Simulation summary

gallium zinc oxide (amorphous, 1 Ga per 5 Zn), Ga atom (neighbours O at 1.80, 1.83 and 1.89 Å; nearest metal Ga at 2.67 Å; 1.67 Å from the defect) with the most spin in its sphere at an O vacancy (charge +1; the missing O was bonded to 2 Ga and 1 Zn; nearest metals Ga at 1.4 Å, Ga at 1.7 Å, Zn at 2.6 Å, Zn at 3.1 Å and Zn at 3.2 Å) by LAK on r2SCAN geometries (remark: a learned potential made the glass; the structure isn't a minimum in HSE06; this form is never the stable one in HSE06) => net s spin on the atom (in its PAW sphere) 0.044 electrons, net p spin on the atom (in its PAW sphere) 0.091 electrons, net d spin on the atom (in its PAW sphere) 0.014 electrons
amorphous mixed oxide of indium, gallium and zinc in the atomic proportions 1:1:2, In atom (neighbours O at 2.07, 2.07 and 2.12 Å; nearest metal Zn at 2.99 Å; 3.38 Å from the defect) with the most spin in its sphere at an O vacancy holding one H (charge 0; as H on metal; the missing O was bonded to 3 In and 1 Zn; nearest metals Zn at 1.9 Å, In at 2.2 Å, In at 2.8 Å, In at 3.4 Å and Zn at 3.8 Å) by HSE06 on r2SCAN geometries (remark: a learned potential made the glass; this form is never the stable one in HSE06) => net s spin on the atom (in its PAW sphere) 0.143 electrons, net p spin on the atom (in its PAW sphere) 0.089 electrons, net d spin on the atom (in its PAW sphere) 0.006 electrons